Simulation summary

r2SCAN run on Y3Ga3Al2SnO14 in P321, no. 150 finished: net moment = 0.00 μB per atom
r2SCAN run on LaPd2Al2(101) surface in P4/nmm, no. 129 finished: work function = 3.11 eV
G0W0 with spin-orbit coupling run on MgSb2O4 in P42/mbc finished: calculated band gap = 4.23 eV
r2SCAN run on Y2TeO6 in P212121, no. 19 finished: electronic permittivity by r2SCAN = 3.73
DD-r²SCANH with spin-orbit coupling run on Mg4Se3S in R3m, no. 160 finished: excess of the least direct gap over the band gap by DD-r2SCANH = 0.00 eV
r2SCAN run on TlBaIO6(0001) surface in P312, no. 149 finished: surface energy = 0.67 J/m²
r²SCAN+U, of the electrons alone, at long wavelengths run on CaAgVO4 in Pnma, no. 62 finished: birefringence = 0.175, refractive index = 2.020
r²SCAN+U+rVV10 run on Li7W5O16 in P1 finished: calculated band gap = 1.67 eV
B3LYP run on Cu2GaAlSe2S2 in C2, no. 5 finished: static permittivity = 9.0
r2SCAN run on pyrochlore Mn2Sc2O7(331) surface (remark: may be polar) finished: surface energy = 1.62 J/m²
r²SCAN+rVV10 run on HfAs in P63/mmc, no. 194 finished: volume = 19.9 Å³ per atom
r2SCAN run on TlSb in P63mc, (10-11) surface (remark: perhaps lowered by a distortion) finished: surface energy = 0.28 J/m²
r2SCAN run on ZnIn2SnAs4 in I-42m, no. 121 finished: density = 5.51 g/cm³, energy above competing phases = 7 meV/atom, cohesive energy = 2.95 eV/atom
r²SCAN+rVV10 run on Y3NiSn2 in Pnma, (101) surface finished: surface energy = 1.13 J/m²
r²SCAN+rVV10 run on NbTe4Br in C2/c finished: density = 6.17 g/cm³, energy above competing phases = 18 meV/atom, cohesive energy = 3.49 eV/atom
Boltzmann equation in r²SCAN, with Zn's mass set to 20 run on Ca2ZnN2 in I4/mmm, no. 139, temperature: 300, mass of: Zn, mass: 20.0 finished: share of the lattice thermal conductivity that is tunnelling between modes at 300 K by the Boltzmann equation in r2SCAN, with one element's mass changed = 1.76 %, share of the heat-carrying phonons' scattering that is by four-phonon collisions at 300 K by the Boltzmann equation in r2SCAN, with one element's mass changed = 7.0 %, free path beyond which half of the heat is carried at 300 K by the Boltzmann equation in r2SCAN, with one element's mass changed = 25.9 nm, lattice thermal conductivity along a at 300 K by the Boltzmann equation in r2SCAN, with one element's mass changed = 12.98 W/(m K), lattice thermal conductivity along b at 300 K by the Boltzmann equation in r2SCAN, with one element's mass changed = 12.98 W/(m K), lattice thermal conductivity along c at 300 K by the Boltzmann equation in r2SCAN, with one element's mass changed = 13.11 W/(m K)